First-principles data

formula	space group	system	theory	density of states within about 0.4 eV of the Fermi level [states/eV per atom]
CaGa3Al	I4mm	neutral Ca vacancy, 25-atom cell	HSE06	0.236